First-principles data

compound	symmetry	case	method	remark	result
WRu$_{3}$N$_{4}$	Cmm2	-	DFT (PBEsol)	-	cell volume per atom 11.3 Å^3/atom
Cd$_{3}$Zn$_{3}$SeOTe$_{4}$	Cm	-	r2SCAN meta-GGA	doubtful: the cell and its end members may not have kept one structure	mixing energy relative to Cd$_{3}$Zn$_{3}$Se$_{2}$Te$_{4}$ and Cd$_{3}$Zn$_{3}$O$_{2}$Te$_{4}$ in the Cm structure 37.03 meV atom⁻¹
Mo$_{3}$Al	Cmcm	-	r2SCAN meta-GGA	-	cell volume per atom 15.3 Å^3/atom
Ga$_{4}$P$_{2}$AsSb	P3m1	-	DFT (PBEsol)	-	C$_{44}$ 32.81 GPa; polycrystalline Poisson's ratio ν (Hill average) 0.262; empirical Vickers hardness estimate 5.851 GPa; aggregate compressional wave velocity V$_{P}$ 4.945 km s⁻¹; isotropic aggregate V$_{S}$ 2.809 km s⁻¹; Debye temperature from elastic wave velocities 328.3 K
La4Pt2Zn3Ag3	Fmm2	-	DFT (PBEsol)	without LO-TO splitting	highest phonon wavenumber at q = 0 (without LO–TO splitting) 194 cm⁻¹
CrFeCoPb	F-43m	on the lattice of CrFeCoGe	PET-OMat-S (machine-learned potential)	without LO-TO splitting	highest phonon wavenumber at q = 0 (without LO–TO splitting) 315 cm⁻¹
InSn	P$\bar{6}$m2	-	DFT (PBEsol)	-	cell volume per atom 26.0 Å^3/atom
TaV$_{2}$S$_{5}$Se	P3m1	-	r²SCAN+D3(BJ)	doubtful; without LO-TO splitting	highest phonon wavenumber at q = 0 (without LO–TO splitting) 425 cm⁻¹
In$_{4}$NP$_{2}$As	Pmm2	-	DFT-LDA	-	density of electronic states g(E) within roughly 0.4 eV on either side of the Fermi level 0.047 states/eV per atom
CsMg$_{4}$Sb$_{3}$	P4/mmm	-	DFT (PBEsol)	-	CBM effective mass 0.34 m_0
InGaB$_{2}$As$_{3}$Sb	Cm	-	DFT (PBEsol)	-	density of electronic states g(E) within roughly 0.2 eV on either side of the Fermi level 0.083 states/eV per atom
BaMgIn$_{3}$	I$\bar{4}$m2	+1% biaxial strain in (001), no Poisson relaxation	HSE06 hybrid DFT	-	lowest optical-branch frequency at the BZ center (negative for an imaginary mode) 46.06 cm⁻¹
KIrS2	R-3m	-	SCAN	-	density of electronic states g(E) within roughly 0.2 eV on either side of the Fermi level 0.196 states/eV per atom; average Fermi velocity 2.151 10⁵ m/s
GaAl$_{3}$As$_{3}$Sb	P3m1	-	MS2	-	CBM effective mass 0.12 m_0
ZrTiW	Imma	-	PET-OMat-S (machine-learned potential)	-	bulk elastic modulus 140 GPa
MgSbS$_{2}$Br	C2/m	-	PET-OMat-S (machine-learned potential)	without LO-TO splitting	highest phonon wavenumber at q = 0 (without LO–TO splitting) 325 cm⁻¹